Computed values

crystal; symmetry; system; method; remark; result
Cu2MnGeS2Te2; No. 42; -; SevenNet-l3i5 (machine-learned potential); without LO-TO splitting; highest-frequency Γ mode without LO–TO splitting 284 1/cm
SrThBr6; No. 148; +1% equibiaxial strain in (0001); B1WC; -; calculated band-gap energy 5.45 eV